Calculated properties

3C-silicon carbide, point defect Nb_C, charge +1, Nb relaxed off the site, no free-carrier scattering, 1e20 defects/cm³ by HSE06 (partly with r2SCAN force constants) + T-matrix and Boltzmann transport (remark: the same calculation in r2SCAN missed its lab check on dopants that give free carriers; the defect's scattering is probably a little low; may not be converged in the phonon mesh; from a small supercell, whose images affect the defect strongly) -> phonon thermal conductivity at 300 K with defect-induced force-constant changes but no mass difference 227 W/(m·K)